Relaxed structures from a DFT study of an Al vacancy near the interface of Si3N4 on the polar faces of Al0.25Ga0.75N

They can include metastable forms and reference structures, such as a clean host or a free molecule. Learned potentials proposed many of the starting structures, and made any amorphous part.

A periodic cell (Al19Ga55H21N146Si50, charge +2, net moment 1 μB), relaxed in r2SCAN:
291
Lattice="11.4786 0 0 -0.4415 11.4701 0 -0.3003 -0.2072 23.7841" pbc="T T T"
H 7.239 10.345 0.017
N 10.189 1.231 0.495
N 0.043 6.663 0.547
N 9.19 4.432 0.706
N 6.997 2.012 0.837
N 6.094 5.046 0.79
N 2.121 8.923 0.849
N 10.559 9.71 0.809
N 4.303 11.102 0.781
N 3.822 2.743 0.853
N 0.733 3.559 0.865
N 8.302 7.375 0.936
N 5.237 8.052 0.912
N 1.624 0.46 0.994
N 7.457 10.44 1
N 3.083 5.82 1.083
Ga 8.755 2.527 1.244
Ga 10.139 7.886 1.314
Al 9.238 10.993 1.289
Ga 6.533 0.296 1.421
Ga 3.364 0.916 1.435
Al 0.385 1.719 1.371
Ga 5.676 3.214 1.407
Ga 10.959 4.938 1.415
Ga 1.765 7.086 1.397
Al 0.833 10.219 1.403
Ga 2.55 4.092 1.488
Ga 7.844 5.574 1.466
Al 4.774 6.284 1.47
Ga 6.984 8.649 1.524
Ga 3.906 9.352 1.484
N 9.217 10.965 3.215
N 0.338 1.814 3.314
N 8.801 2.56 3.302
N 10.1 7.887 3.278
N 0.861 10.114 3.32
N 6.531 0.228 3.377
N 3.493 0.98 3.391
N 5.643 3.341 3.379
N 10.981 4.956 3.364
N 7.862 5.538 3.419
N 4.845 6.337 3.398
N 1.721 7.156 3.416
N 6.952 8.623 3.442
N 3.909 9.342 3.416
N 2.522 4.061 3.472
Ga 1.681 0.485 3.892
Ga 10.082 1.245 3.94
Ga 6.992 2.037 3.916
Al 3.036 5.85 3.877
Ga 10.544 9.691 3.899
Ga 7.452 10.446 3.95
Ga 3.884 2.772 4
Ga 0.728 3.59 3.979
Ga 9.278 4.311 3.963
Al 6.107 5.062 3.985
Ga 8.341 7.365 3.95
Al 5.224 8.095 4.005
Al 2.148 8.907 3.977
Ga 4.347 11.167 4.024
Ga -0.045 6.728 4.128
N 2.985 5.856 5.829
N 1.686 0.506 5.88
N 10.077 1.178 5.897
N 6.982 1.974 5.902
N 3.835 2.792 5.948
N 6.174 5.032 5.874
N 8.392 7.345 5.891
N 5.205 8.13 5.888
N 2.193 8.914 5.881
N 10.551 9.673 5.853
N 7.415 10.445 5.909
N 4.367 11.158 5.98
N 0.48 3.641 6.071
N 9.542 4.228 6.059
Al 1.81 7.179 6.444
Ga 10.227 7.836 6.401
Al 6.545 0.208 6.528
Ga 5.653 3.264 6.543
Ga 7.931 5.591 6.528
Ga 4.806 6.323 6.506
Ga 6.999 8.634 6.493
Al 3.924 9.393 6.519
Ga 0.832 10.172 6.531
Ga 9.197 10.861 6.544
Ga 3.447 0.98 6.57
Ga 0.325 1.654 6.593
Ga 8.752 2.389 6.552
Ga 2.538 4.115 6.56
N 10.86 4.354 6.667
N 10.925 4.609 8.081
N 1.717 7.064 8.307
N 6.53 0.187 8.428
N 7.824 5.527 8.427
N 10.122 7.861 8.368
N 6.951 8.596 8.429
N 3.923 9.308 8.401
N 3.414 0.984 8.526
N 0.399 1.64 8.53
N 8.738 2.432 8.464
N 5.62 3.263 8.49
N 2.593 3.991 8.482
N 4.821 6.292 8.457
N 0.846 10.167 8.497
N 9.207 10.865 8.488
Ga -0.035 6.603 8.929
Ga 9.139 4.242 8.988
Ga 8.33 7.345 8.985
Al 5.225 8.07 9.022
Ga 10.072 1.171 9.14
Ga 6.948 1.958 9.111
Al 3.897 2.731 9.113
Ga 0.863 3.426 9.107
Al 6.094 5.009 9.053
Ga 3.024 5.799 9.088
Ga 2.156 8.849 9.099
Ga 7.418 10.379 9.091
Ga 4.306 11.113 9.074
Al 1.724 0.41 9.18
Ga 10.567 9.656 9.17
N -0.016 6.577 10.848
N 9.217 4.281 10.891
N 6.133 4.977 10.935
N 8.353 7.359 10.884
N 5.211 8.062 10.899
N 3.899 2.743 11.001
N 2.968 5.82 11.017
N 7.425 10.387 11.042
N 4.258 11.026 11.005
N 1.679 0.42 11.084
N 10.066 1.255 11.062
N 7.033 1.959 11.063
N 0.81 3.469 11.075
N 2.175 8.774 11.051
N 10.56 9.713 11.178
Ga 10.97 4.832 11.517
Ga 6.458 0.143 11.605
Al 0.351 1.674 11.649
Al 8.787 2.549 11.571
Ga 5.666 3.208 11.649
Ga 7.869 5.601 11.56
Ga 4.79 6.254 11.559
Al 1.667 7.04 11.649
Ga 10.101 7.862 11.575
Ga 6.984 8.569 11.552
Al 3.927 9.24 11.602
Ga 3.465 0.941 11.725
Ga 2.609 4.037 11.782
Ga 9.125 10.983 11.776
Ga 0.941 10.083 11.873
H 0.255 1.528 13.226
H 3.654 1.093 13.289
N 6.094 0.012 13.43
N 8.953 2.936 13.364
N 10.803 5.184 13.425
N 5.007 6.099 13.447
N 6.98 8.261 13.43
N 8.084 5.754 13.465
N 1.387 7.141 13.512
N 9.995 7.794 13.463
N 4.055 8.682 13.538
N 2.947 4.269 13.648
N 5.576 3.134 13.726
N 9.032 -0.02 13.794
N 1.564 9.817 13.799
H 6.548 3.394 13.941
H -0.011 4.518 13.861
Si 9.153 4.554 13.924
H 4.256 9.616 13.936
Si 8.396 7.402 13.994
Si 5.488 7.61 14.04
Si -0.211 6.829 14.107
Si 4.551 4.65 14.215
H 0.45 2.651 14.303
Si 2.38 8.331 14.304
H 9.331 10.963 14.361
Si 5.629 1.345 14.473
Si 6.966 11.178 14.487
Si 8.855 1.718 14.557
N 0.551 3.398 15
N 7.282 1.384 15.144
Si 2.173 3.9 15.124
Si 0.899 10.603 15.1
N 1.535 0.806 15.37
N 10.672 10.652 15.52
N 9.206 4.319 15.588
N 3.375 2.744 15.708
N 5.69 7.656 15.746
N 8.466 7.851 15.697
N 4.669 0.475 15.775
N 10.106 1.838 15.757
N 6.594 10.175 15.788
N 4.708 4.841 15.942
N -0.383 6.788 15.855
Si 10.619 3.461 16.031
N 2.808 8.045 15.989
Si -0.092 0.809 16.133
Si 3.027 1.184 16.147
H 9.024 5.106 16.197
N 1.952 5.259 16.241
Si 7.039 8.586 16.295
Si 9.805 7.583 16.742
Si 4.37 7.93 16.741
N 1.282 10.017 16.736
Si 4.541 3.352 16.846
Si 5.272 10.865 16.783
H 6.437 2.084 16.943
Si 0.502 5.754 17.004
Si 3.442 5.401 17.054
Si -0.368 10.198 17.142
Si 2.508 9.168 17.448
N 4.242 9.577 17.377
N 11.073 4.215 17.471
N 5.703 2.38 17.592
H 6.809 6.047 17.702
N 2.596 1.362 17.796
N 10.294 8.918 17.784
N -0.143 0.316 17.855
N 9.398 6.436 17.938
N 6.851 0.125 18.034
N 4.053 6.71 17.951
N 7.085 8.769 18.008
N 3.493 4.014 18.058
H 2.035 0.625 18.199
N 0.607 6.755 18.437
H 8.752 2.146 18.5
Si 7.929 5.998 18.655
Si 7.374 10.365 18.735
Si 2.669 2.744 18.801
Si 10.066 3.893 18.916
Si 5.922 1.286 19.018
N 9.648 2.212 18.979
N 8.359 4.437 19.211
Si 10.568 6.52 19.222
N 2.108 8.862 19.188
Si 10.364 0.689 19.271
N 8.98 10.677 19.36
Si 10.112 9.302 19.49
Si 6.501 8.132 19.575
Si 4.273 6.29 19.678
N 4.98 -0.046 19.822
N 1.295 3.04 19.835
Si 1.606 7.281 19.791
N 10.933 4.99 19.941
N 3.802 2.324 20
N 5.426 4.918 20.037
N 2.563 5.872 20.134
N 7.501 6.872 20.109
N 4.892 7.935 20.129
N 6.398 2.489 20.247
N 9.903 7.779 20.171
N 6.641 9.762 20.177
Si 7.112 4.057 20.306
N 2.14 0.335 20.38
N -0.028 9.901 20.445
Si 1.717 10.078 20.434
Si 1.129 4.669 20.475
Si 4.894 3.386 20.625
Si 3.773 0.76 20.661
Si 4.783 9.748 20.66
Si 1.124 1.613 20.92
N 10.984 0.952 21.004
H -0.392 10.708 20.967
Si 8.696 7.39 21.324
N 0.709 7.389 21.42
H 0.165 8.252 21.372
N 3.139 9.892 21.536
Si 7.266 10.104 21.774
N 8.371 0.297 22.022
N 7.351 4.334 22.055
N 0.782 4.85 22.199
N 9.551 6.049 22.232
N 8.212 8.759 22.19
H 7.557 0.851 22.311
N 4.066 0.961 22.347
N 4.51 3.666 22.29
N 5.535 10.162 22.271
Si 9.806 1.279 22.361
N 1.657 2.312 22.419
N 10.107 3.057 22.395
H 5.476 6.163 22.418
Si -0.159 6.264 22.494
Si 8.962 4.428 22.698
Si 5.771 4.769 22.807
Si 4.05 10.844 22.807
Si 3.416 2.435 22.906
Si 0.365 3.374 22.91
H 1.892 8.68 23.61
H 10.206 9.475 23.568
H 7.941 7.298 23.703
H 4.965 7.893 23.674

A periodic cell (Al19Ga55H21N146Si50, charge +2, net moment 1 μB), relaxed in r2SCAN:
291
Lattice="11.4786 0 0 -0.4415 11.4701 0 -0.3003 -0.2072 23.7841" pbc="T T T"
H 7.24 10.353 0.021
N 10.187 1.207 0.478
N 0.039 6.645 0.52
N 9.162 4.407 0.661
N 6.981 1.989 0.813
N 3.825 2.721 0.835
N 0.748 3.522 0.82
N 6.083 5.034 0.765
N 2.117 8.907 0.846
N 10.557 9.691 0.817
N 4.298 11.085 0.784
N 8.293 7.378 0.911
N 5.231 8.05 0.911
N 1.628 0.425 0.973
N 3.093 5.811 1.003
N 7.455 10.435 1.006
Ga 8.741 2.497 1.207
Al 0.391 1.686 1.334
Ga 10.946 4.886 1.304
Ga 10.129 7.866 1.292
Al 9.238 10.975 1.296
Ga 6.521 0.284 1.426
Ga 3.359 0.9 1.43
Ga 5.675 3.202 1.391
Ga 2.567 4.089 1.437
Ga 7.829 5.576 1.415
Al 4.771 6.276 1.448
Ga 1.778 7.062 1.35
Al 0.83 10.194 1.414
Ga 6.976 8.644 1.523
Ga 3.893 9.34 1.496
N 10.961 4.855 3.209
N 9.223 10.934 3.229
N 0.343 1.774 3.273
N 8.788 2.526 3.259
N 10.097 7.839 3.279
N 0.85 10.085 3.334
N 6.518 0.217 3.384
N 3.481 0.964 3.389
N 5.646 3.33 3.366
N 2.551 4.058 3.412
N 7.838 5.546 3.361
N 4.835 6.33 3.379
N 1.718 7.111 3.385
N 6.941 8.619 3.44
N 3.88 9.322 3.431
Ga 9.238 4.302 3.845
Ga 1.673 0.462 3.902
Ga 10.085 1.236 3.921
Ga 6.991 2.028 3.915
Ga 0.762 3.556 3.861
Al 3.049 5.832 3.891
Ga -0.053 6.579 3.888
Ga 8.321 7.353 3.946
Ga 10.54 9.642 3.917
Ga 3.887 2.76 3.985
Al 6.101 5.058 3.968
Al 5.211 8.086 4.006
Al 2.119 8.857 3.997
Ga 7.446 10.439 3.957
Ga 4.332 11.15 4.032
N 3.027 5.846 5.833
N 1.649 0.522 5.893
N 10.091 1.203 5.881
N 7.024 2.008 5.903
N 3.835 2.79 5.937
N 0.511 3.812 5.891
N 9.597 4.415 5.858
N 6.187 5.04 5.86
N -0.121 6.211 5.902
N 8.326 7.37 5.889
N 5.185 8.135 5.888
N 2.11 8.81 5.907
N 10.539 9.579 5.88
N 7.417 10.462 5.914
N 4.35 11.143 5.99
N 10.974 4.807 6.144
Al 6.549 0.229 6.528
Ga 8.819 2.485 6.53
Ga 5.66 3.277 6.535
Ga 2.536 4.121 6.543
Ga 7.944 5.597 6.512
Ga 4.815 6.324 6.515
Al 1.731 7.023 6.5
Ga 10.07 7.813 6.548
Ga 6.961 8.658 6.503
Al 3.873 9.36 6.523
Ga 9.206 10.875 6.544
Ga 3.432 0.982 6.569
Ga 0.313 1.767 6.582
Ga 0.811 10.154 6.553
N 6.546 0.229 8.426
N 8.802 2.546 8.446
N 7.895 5.529 8.425
N 1.683 7.047 8.37
N 6.951 8.619 8.441
N 3.907 9.315 8.406
N 3.414 1.006 8.521
N 0.403 1.752 8.523
N 5.621 3.289 8.482
N 2.555 4.014 8.48
N 4.843 6.303 8.467
N 10.129 7.848 8.465
N 0.838 10.199 8.513
N 9.222 10.899 8.488
Ga 8.317 7.356 9.033
Al 5.222 8.088 9.033
Ga 10.086 1.224 9.13
Ga 6.987 2.016 9.094
Al 3.884 2.757 9.108
Ga 9.32 4.34 9.066
Al 6.134 5.021 9.055
Ga 3.03 5.813 9.107
Ga -0.057 6.506 9.072
Ga 2.135 8.847 9.114
Ga 7.426 10.409 9.093
Ga 4.307 11.134 9.065
Al 1.716 0.463 9.174
Ga 0.797 3.557 9.207
Ga 10.568 9.676 9.206
N 6.144 4.999 10.938
N 8.347 7.378 10.925
N 5.213 8.084 10.91
N 3.903 2.768 10.996
N 9.211 4.313 10.973
N 2.973 5.836 11.037
N -0.014 6.626 10.974
N 7.43 10.41 11.043
N 4.262 11.048 10.997
N 1.677 0.449 11.081
N 10.068 1.289 11.056
N 7.047 1.985 11.051
N 2.177 8.796 11.069
N 0.821 3.485 11.179
N 10.558 9.744 11.204
Ga 6.463 0.17 11.593
Al 8.789 2.576 11.595
Ga 5.672 3.227 11.641
Ga 10.974 4.859 11.591
Ga 7.865 5.62 11.604
Ga 4.796 6.271 11.564
Ga 10.099 7.896 11.622
Ga 6.982 8.596 11.572
Al 3.929 9.265 11.61
Ga 3.468 0.964 11.714
Al 0.349 1.685 11.682
Al 1.679 7.065 11.693
Ga 2.619 4.054 11.81
Ga 9.126 11.017 11.78
Ga 0.947 10.109 11.881
H 0.214 1.46 13.249
H 3.655 1.108 13.28
N 6.1 0.024 13.421
N 8.947 2.946 13.393
N 6.983 8.283 13.449
N 10.794 5.202 13.488
N 8.078 5.771 13.508
N 5.017 6.109 13.453
N 9.995 7.819 13.503
N 1.397 7.151 13.552
N 4.06 8.694 13.551
N 5.584 3.141 13.724
N 2.961 4.283 13.666
N 9.031 -0.011 13.799
N 1.574 9.83 13.807
H 6.557 3.395 13.938
H -0.018 4.535 13.921
H 4.261 9.628 13.95
Si 9.145 4.565 13.96
Si 8.397 7.419 14.019
Si 5.492 7.621 14.049
Si -0.209 6.846 14.134
Si 4.565 4.66 14.223
H 0.453 2.642 14.312
Si 2.387 8.344 14.322
H 9.33 10.967 14.36
Si 5.63 1.35 14.471
Si 6.964 11.178 14.486
Si 8.851 1.719 14.575
N 0.556 3.389 15.008
Si 2.179 3.898 15.131
Si 0.899 10.605 15.106
N 7.277 1.38 15.155
N 1.533 0.807 15.374
N 10.673 10.648 15.528
N 9.198 4.311 15.623
N 3.38 2.74 15.709
N 8.466 7.859 15.719
N 4.669 0.469 15.769
N 10.105 1.834 15.771
N 5.691 7.655 15.756
N 6.591 10.175 15.787
N 4.718 4.838 15.95
N -0.379 6.796 15.877
Si 10.621 3.454 16.04
N 2.811 8.047 16.005
Si -0.091 0.806 16.139
Si 3.03 1.179 16.143
H 9.038 5.102 16.233
N 1.955 5.255 16.249
Si 7.037 8.588 16.302
N 1.286 10.019 16.743
Si 4.547 3.346 16.846
Si 9.807 7.586 16.757
Si 4.373 7.93 16.751
Si 5.273 10.864 16.782
H 6.44 2.075 16.941
Si 0.505 5.752 17.011
Si 3.448 5.395 17.058
Si -0.365 10.194 17.149
N 4.247 9.578 17.386
N 11.081 4.21 17.476
Si 2.511 9.169 17.453
N 5.705 2.369 17.59
H 6.809 6.044 17.695
N 2.603 1.349 17.791
N 10.302 8.916 17.797
N -0.14 0.312 17.861
N 9.399 6.432 17.945
N 6.857 0.119 18.035
N 4.057 6.704 17.955
N 7.082 8.766 18.013
N 3.498 4.005 18.058
H 2.043 0.612 18.194
N 0.607 6.747 18.446
H 8.749 2.139 18.497
Si 7.928 5.992 18.65
Si 7.374 10.358 18.741
Si 2.671 2.732 18.791
Si 10.063 3.886 18.912
Si 5.923 1.273 19.014
N 9.643 2.204 18.979
N 8.355 4.428 19.2
Si 10.567 6.513 19.227
N 2.111 8.852 19.19
Si 10.361 0.682 19.268
N 8.98 10.669 19.364
Si 10.113 9.297 19.499
Si 6.499 8.123 19.574
Si 4.273 6.28 19.677
N 4.984 -0.063 19.821
N 1.293 3.026 19.819
Si 1.61 7.27 19.789
N 10.93 4.98 19.939
N 3.799 2.307 19.994
N 5.423 4.905 20.027
N 2.565 5.859 20.13
N 7.496 6.861 20.105
N 4.892 7.924 20.132
N 6.395 2.476 20.239
N 9.9 7.771 20.176
N 6.641 9.751 20.181
Si 7.103 4.046 20.286
N 2.144 0.315 20.365
Si 1.718 10.062 20.436
Si 1.131 4.656 20.459
N -0.026 9.886 20.46
Si 4.89 3.371 20.613
Si 3.775 0.742 20.653
Si 4.782 9.733 20.662
Si 1.129 1.593 20.898
N 10.987 0.936 20.994
H -0.386 10.699 20.974
Si 8.691 7.376 21.32
N 0.71 7.374 21.413
H 0.17 8.241 21.371
N 3.137 9.874 21.54
Si 7.261 10.087 21.776
N 8.367 0.281 22.011
N 7.339 4.325 22.031
N 0.782 4.831 22.181
N 9.545 6.029 22.214
N 8.207 8.741 22.195
H 7.553 0.84 22.289
N 4.071 0.941 22.338
Si 9.804 1.259 22.344
N 4.502 3.652 22.274
N 5.533 10.144 22.275
N 1.665 2.288 22.393
N 10.104 3.037 22.371
H 5.464 6.155 22.401
Si -0.163 6.245 22.47
Si 8.95 4.407 22.662
Si 5.758 4.759 22.783
Si 4.048 10.825 22.808
Si 3.419 2.413 22.888
Si 0.371 3.346 22.873
H 1.891 8.688 23.606
H 10.212 9.465 23.574
H 7.932 7.341 23.682
H 4.955 7.905 23.673

A periodic cell (Al19Ga55H21N146Si50, charge +2, net moment 1 μB), relaxed in r2SCAN:
291
Lattice="11.4786 0 0 -0.4415 11.4701 0 -0.3003 -0.2072 23.7841" pbc="T T T"
H 7.29 10.3 0.007
N 10.191 1.202 0.457
N 0.034 6.625 0.546
N 6.975 1.963 0.731
N 9.168 4.406 0.655
N 6.076 5.026 0.741
N 3.817 2.714 0.823
N 0.734 3.529 0.841
N 2.115 8.893 0.84
N 10.563 9.69 0.811
N 4.286 11.073 0.769
N 1.627 0.42 0.949
N 8.304 7.415 0.861
N 5.236 8.031 0.925
N 3.099 5.806 1
N 7.467 10.422 0.993
Ga 8.722 2.485 1.196
Al 0.391 1.681 1.343
Ga 5.682 3.172 1.349
Ga 7.835 5.618 1.333
Ga 10.137 7.869 1.314
Al 9.245 10.971 1.301
Ga 6.525 0.266 1.39
Ga 3.352 0.893 1.432
Ga 10.926 4.871 1.407
Ga 1.774 7.051 1.383
Al 0.835 10.189 1.41
Ga 2.564 4.086 1.453
Al 4.774 6.256 1.462
Ga 6.981 8.639 1.534
Ga 3.89 9.323 1.489
N 8.755 2.491 3.202
N 7.827 5.61 3.232
N 9.219 10.942 3.226
N 6.506 0.173 3.336
N 0.342 1.758 3.262
N 5.656 3.288 3.305
N 10.102 7.854 3.273
N 0.86 10.077 3.325
N 3.482 0.952 3.384
N 2.557 4.05 3.405
N 10.899 4.83 3.352
N 4.855 6.284 3.423
N 1.725 7.093 3.378
N 6.94 8.614 3.446
N 3.888 9.294 3.42
Ga 9.085 4.288 3.848
Ga 1.671 0.452 3.91
Ga 10.078 1.255 3.915
Ga 6.97 1.965 3.901
Al 6.175 5 3.869
Al 3.042 5.815 3.897
Ga 8.338 7.356 3.929
Ga 10.543 9.658 3.919
Ga 7.448 10.433 3.95
Ga 3.899 2.754 3.966
Ga 0.767 3.53 3.951
Ga -0.062 6.597 4.011
Al 5.221 8.065 3.998
Al 2.123 8.843 3.996
Ga 4.329 11.128 4.015
N 8.34 4.205 5.679
N 6.705 4.64 5.679
N 1.688 0.476 5.893
N 10.057 1.29 5.881
N 6.925 1.796 5.872
N 3.936 2.777 5.922
N 0.936 3.406 5.868
N 3.012 5.843 5.852
N -0.008 6.751 5.902
N 8.361 7.442 5.884
N 5.204 8.145 5.895
N 2.172 8.858 5.906
N 10.533 9.719 5.876
N 7.42 10.445 5.912
N 4.338 11.116 5.976
Al 6.513 0.135 6.538
Ga 8.626 2.434 6.5
Ga 5.729 3.144 6.526
Al 1.693 7.107 6.504
Ga 10.138 7.939 6.538
Ga 6.995 8.674 6.516
Al 3.868 9.396 6.53
Ga 0.835 10.159 6.545
Ga 9.195 10.952 6.533
Ga 3.449 0.978 6.552
Ga 0.349 1.728 6.58
Ga 2.602 4.057 6.552
Ga 7.973 5.779 6.638
Ga 4.579 6.529 6.627
N 6.531 0.203 8.445
N 8.744 2.509 8.432
N 1.752 7.096 8.393
N 3.932 9.323 8.419
N 3.43 1.007 8.523
N 0.416 1.695 8.539
N 5.65 3.287 8.479
N 2.634 4.006 8.502
N 7.844 5.598 8.495
N 4.841 6.318 8.487
N 10.112 7.94 8.481
N 6.956 8.632 8.458
N 0.858 10.195 8.524
N 9.212 10.933 8.489
N 11.01 4.797 8.629
Ga 9.203 4.3 9.019
Ga -0.031 6.627 9.01
Ga 10.084 1.248 9.112
Ga 6.982 1.984 9.101
Al 3.917 2.751 9.105
Ga 0.863 3.498 9.136
Al 6.123 5.024 9.058
Ga 3.001 5.801 9.13
Ga 8.343 7.411 9.072
Al 5.243 8.118 9.062
Ga 2.159 8.863 9.124
Ga 7.439 10.42 9.096
Ga 4.307 11.135 9.076
Al 1.725 0.454 9.172
Ga 10.568 9.719 9.195
N 6.132 5.004 10.949
N 5.216 8.085 10.935
N 3.92 2.76 11.011
N 9.189 4.312 10.951
N -0.01 6.662 10.953
N 8.352 7.398 10.96
N 4.267 11.045 11.014
N 1.694 0.455 11.098
N 10.071 1.304 11.054
N 7.044 1.979 11.066
N 2.975 5.832 11.072
N 2.187 8.804 11.089
N 7.439 10.415 11.052
N 0.835 3.489 11.157
N 10.564 9.768 11.214
Ga 10.971 4.876 11.506
Ga 6.471 0.164 11.591
Al 8.791 2.58 11.585
Ga 5.685 3.228 11.632
Ga 7.871 5.628 11.588
Ga 4.796 6.273 11.572
Ga 10.113 7.917 11.619
Ga 6.989 8.61 11.587
Al 3.929 9.269 11.623
Ga 3.479 0.957 11.72
Al 0.354 1.702 11.663
Al 1.67 7.075 11.687
Ga 2.618 4.033 11.769
Ga 9.139 11.033 11.767
Ga 0.947 10.119 11.872
H 0.222 1.509 13.242
H 3.712 1.126 13.293
N 6.114 0.004 13.422
N 8.934 2.948 13.389
N 10.779 5.207 13.441
N 8.062 5.774 13.504
N 4.998 6.111 13.472
N 9.995 7.823 13.507
N 6.975 8.288 13.465
N 1.407 7.122 13.564
N 4.056 8.691 13.567
N 3.001 4.236 13.704
N 9.041 -0.008 13.801
N 5.599 3.14 13.755
N 1.566 9.813 13.815
H 6.582 3.379 13.946
H -0.034 4.536 13.853
Si 9.14 4.57 13.938
Si 8.395 7.42 14.017
H 4.255 9.625 13.965
Si -0.22 6.837 14.125
Si 5.486 7.632 14.061
H 0.452 2.672 14.293
Si 4.625 4.654 14.251
Si 2.382 8.336 14.331
Si 5.655 1.334 14.45
H 9.344 10.971 14.355
Si 6.98 11.167 14.485
Si 8.856 1.717 14.563
N 0.54 3.418 14.998
Si 0.892 10.6 15.105
N 7.284 1.373 15.153
Si 2.13 3.955 15.169
N 1.533 0.809 15.358
N 10.67 10.657 15.528
N 9.192 4.328 15.606
N 3.32 2.797 15.745
N 8.462 7.858 15.72
N 4.666 0.505 15.755
N 10.107 1.847 15.763
N 5.685 7.655 15.766
N 6.586 10.175 15.79
N -0.386 6.796 15.873
Si 10.605 3.471 16.035
N 4.74 4.845 15.969
N 2.806 8.045 16.017
Si -0.099 0.812 16.134
Si 3.03 1.176 16.113
H 9.029 5.123 16.212
N 1.953 5.292 16.262
Si 7.035 8.588 16.307
N 1.282 10.028 16.743
Si 9.802 7.59 16.757
Si 4.371 7.947 16.759
Si 5.276 10.878 16.782
H 6.448 2.08 16.938
Si 4.575 3.37 16.869
Si 0.486 5.771 17.022
Si 3.45 5.421 17.069
Si -0.369 10.202 17.151
N 4.235 9.599 17.373
N 11.081 4.218 17.47
Si 2.501 9.176 17.459
N 5.708 2.369 17.584
H 6.814 6.046 17.686
N 2.595 1.368 17.762
N 10.297 8.922 17.793
N -0.132 0.325 17.858
N 9.401 6.436 17.946
N 6.85 0.128 18.031
N 3.489 4.006 18.043
N 4.064 6.717 17.963
N 7.077 8.77 18.013
H 1.93 0.677 18.092
H 8.738 2.145 18.511
N 0.601 6.758 18.451
Si 7.926 5.994 18.648
Si 7.369 10.364 18.738
Si 2.666 2.73 18.798
Si 10.06 3.89 18.911
Si 5.913 1.273 19.026
N 9.646 2.21 18.965
N 8.354 4.428 19.192
Si 10.564 6.516 19.237
N 2.106 8.854 19.187
Si 10.359 0.689 19.273
N 8.977 10.678 19.349
Si 10.107 9.301 19.498
Si 6.501 8.129 19.581
Si 4.276 6.29 19.692
N 4.977 -0.066 19.808
N 1.302 3.031 19.821
Si 1.603 7.275 19.801
N 10.931 4.979 19.935
N 3.828 2.294 19.951
N 5.417 4.901 20.006
N 2.564 5.862 20.124
N 7.495 6.861 20.101
N 4.892 7.93 20.134
N 6.402 2.478 20.232
N 9.896 7.777 20.174
N 6.636 9.76 20.174
N 2.136 0.33 20.339
Si 7.112 4.046 20.291
N -0.031 9.892 20.45
Si 1.711 10.072 20.427
Si 1.124 4.658 20.474
Si 3.768 0.737 20.643
Si 4.894 3.368 20.609
Si 4.777 9.739 20.661
Si 1.118 1.596 20.905
N 10.981 0.936 20.987
H -0.393 10.703 20.969
Si 8.691 7.376 21.323
N 0.704 7.372 21.418
H 0.164 8.238 21.378
N 3.127 9.887 21.523
Si 7.253 10.102 21.771
N 8.358 0.289 22.002
N 7.339 4.332 22.025
N 0.778 4.832 22.189
N 9.547 6.032 22.209
N 8.199 8.752 22.171
H 7.556 0.835 22.342
N 4.058 0.945 22.322
N 4.487 3.651 22.255
N 5.521 10.151 22.262
Si 9.8 1.257 22.36
N 1.651 2.294 22.393
N 10.105 3.037 22.361
H 5.45 6.149 22.372
Si -0.165 6.243 22.503
Si 8.957 4.406 22.668
Si 5.745 4.759 22.774
Si 4.036 10.829 22.805
Si 3.404 2.412 22.888
Si 0.357 3.353 22.895
H 7.957 7.451 23.645
H 1.886 8.663 23.602
H 10.219 9.468 23.57
H 4.961 7.863 23.687
